First-principles data

## H-saturated Si(100)-2×1 (two H per dimer, one on each Si), reaction Si-H* + TaCl5 → Si-TaCl4* + HCl (ligand exchange on a hydrogen-ended surface), 1.18 nm² cell
transition-state theory on r²SCAN+rVV10 results
remark: not checked against measurements
log10 reaction rate (s⁻¹ per free site, from the gas, 1 Torr, 100 °C): -7.3
log10 reaction rate (s⁻¹ per free site, from the gas, 1 Torr, 200 °C): -5.6
log10 reaction rate (s⁻¹ per free site, from the gas, 1 Torr, 300 °C): -4.4
log10 reaction rate (s⁻¹ per free site, from the gas, 1 Torr, 400 °C): -3.5
log10 surface reaction rate constant (s⁻¹, from the adsorbed state, 100 °C): -4.8
log10 surface reaction rate constant (s⁻¹, from the adsorbed state, 200 °C): -1.0